Simulation summary

crystal  case  theory  remark  result
gaseous Zr(NH2)2(NMe2)⁻  singlet, anion of: diamido(dimethylamido)zirconium  ωB97X-D3(BJ)  -  Zr(center)–N(ligand) distance 2.073 Å; smallest angle between two Zr–N bonds at the same Zr atom 113 °; largest angle subtended at Zr by two N atoms 128 °
monoclinic Hf0.5Zr0.5O2 (P21/c) with Ca on 3.12% of its metal sites, 1.56% of its O sites vacant as charge compensation and an extra 3.12% vacant without it  stress-free, one quasi-random Zr16Hf15CaO61 cell  HSE06  not checked against measurements  pseudocubic lattice parameter, shortest axis 5.138 Å; intermediate pseudocubic lattice constant 5.183 Å; pseudocubic long-axis length 5.317 Å